With DFT-PBEsol, we obtain for TaTiC2 (space group R-3m) a cell volume per atom of 10.5 Å^3/atom.
Calculations on hcp Zn (space group P63/mmc) (-1.2% biaxial strain in the (0001) plane) with DFT-PBEsol yield a bulk resistivity at room temperature of 4.8 μΩ·cm. Experimentally, unstrained Zn (hcp, P63/mmc) has a resistivity of 5.92 μΩ cm (293 K).